[MACE-MPA-0 (machine-learned potential)] Al1 O3 Y1 in Cm: lowest zone-center optical phonon frequency (negative if imaginary) = 77.99 cm^-1
[HSE06@PBE] ordered Ge0.5Si2.5N4 in R-3m, at 6 GPa: calculated minimum direct band gap = 3.743 eV
[HSE06@PBE] ordered Cd0.5Hg0.5I2 in P-4m2, (001) in-plane biaxial strain of -0.75%: calculated minimum direct band gap = 2.388 eV
[DFT (LDA)] In2SeS, sheet (remark: without LO-TO splitting): highest-frequency Γ mode without LO–TO splitting = 283 cm^-1
[HSE06@PBE] Hf1 Se2, freestanding sheet, isotropic in-plane strain of +1.6%: calculated bandgap = 1.50 eV
[DFT-PBE] As1 In3 P2 in Imm2, +4.5% strain applied along the [100] axis: volume per atom = 28.0 A^3/atom
[PET-MAD-S 1.6 (machine-learned potential)] PbSnSSe in R3m, +1.6% biaxial strain in the (0001) plane, other dimensions held: energy difference ΔE with respect to the unstrained lattice = 4.661 meV atom⁻¹, direction-averaged in-plane stress σ_ip (positive for tension) = 1.679 GPa
[PET-OMat-S (machine-learned potential)] ordered Zr0.5Ti0.5O2 in P2_1, -1.5% strain applied along the [010] axis: energy difference ΔE with respect to the unstrained lattice = 1.889 meV atom⁻¹, uniaxial stress (+ tensile, − compressive) = -3.677 GPa